| Compound | Symmetry | Functional | Remark | Result |
|---|---|---|---|---|
| Bi1 Br1 Cd1 S2 | #12 | r²SCAN + SOC | - | undoped Seebeck coefficient with scattering by density of states (900 K) -566 μV/K |
| Na2PdF4 | P21/c | r²SCAN + SOC | - | undoped Seebeck coefficient with scattering by density of states (900 K) 1021 μV/K |
| Tm2NiAs2 | P63/mmc | HSE06 | - | undoped Seebeck coefficient with scattering by density of states (300 K) 22 μV/K; undoped Seebeck coefficient with scattering by density of states (600 K) 18 μV/K; undoped Seebeck coefficient with scattering by density of states (900 K) 18 μV/K |
| Ir2 Nb1 Sb2 Sc1 | #31 | HSE06 + SOC | - | undoped Seebeck coefficient with scattering by density of states (600 K) -125 μV/K; undoped Seebeck coefficient with scattering by density of states (900 K) -38 μV/K |
| Ag2CdO4 | I41/amd | r²SCAN + SOC | The undoped crystal's own electrons and holes change the coefficient by 10 μV/K or more up to 10¹⁸ per cm³ at 600 K and up to 10²⁰ at 900 K, and the second set's often at heavier doping and lower temperature too. Those values, of which some even have their sign reversed, hang on the gap, and on giving electrons and holes the same relaxation time. r2SCAN usually makes a gap too narrow. HSE06 gives these bands a gap of 1.99 eV | undoped Seebeck coefficient with scattering by density of states (600 K) -607 μV/K; undoped Seebeck coefficient with scattering by density of states (900 K) -427 μV/K |
| Cd1 Hg1 Te2 | #115 | HSE06 + SOC | - | undoped Seebeck coefficient with scattering by density of states (300 K) -720 μV/K; undoped Seebeck coefficient with scattering by density of states (600 K) -345 μV/K; undoped Seebeck coefficient with scattering by density of states (900 K) -225 μV/K |
| P3 Si1 Sn1 | #62 | HSE06 + SOC | - | undoped Seebeck coefficient with scattering by density of states (300 K) -9 μV/K; undoped Seebeck coefficient with scattering by density of states (600 K) -10 μV/K; undoped Seebeck coefficient with scattering by density of states (900 K) -10 μV/K |
| Ag2ZnGeSe4 | I-4 | HSE06 + SOC | - | undoped Seebeck coefficient with scattering by density of states (900 K) -680 μV/K |
| Ir2 Se4 Zn1 | #227 | r²SCAN + SOC | The undoped crystal's own electrons and holes change the coefficient by 10 μV/K or more up to 10¹⁸ per cm³ at 600 K and up to 10¹⁹ at 900 K, and the second set's often at heavier doping and lower temperature too. Those values, of which some even have their sign reversed, hang on the gap, and on giving electrons and holes the same relaxation time. r2SCAN usually makes a gap too narrow. HSE06 gives these bands a gap of 1.59 eV | undoped Seebeck coefficient with scattering by density of states (600 K) -740 μV/K; undoped Seebeck coefficient with scattering by density of states (900 K) -490 μV/K |
| Ag3Bi3SnSe8 | R-3m | HSE06 + SOC | - | undoped Seebeck coefficient with scattering by density of states (300 K) -192 μV/K; undoped Seebeck coefficient with scattering by density of states (600 K) -131 μV/K; undoped Seebeck coefficient with scattering by density of states (900 K) -71 μV/K |
| Y3In3TiS8 | R-3m | HSE06 + SOC | - | undoped Seebeck coefficient with scattering by density of states (300 K) 379 μV/K; undoped Seebeck coefficient with scattering by density of states (600 K) 261 μV/K; undoped Seebeck coefficient with scattering by density of states (900 K) 212 μV/K |
| Ba2SiTe4 | P21/m | HSE06 + SOC | - | undoped Seebeck coefficient with scattering by density of states (900 K) 383 μV/K |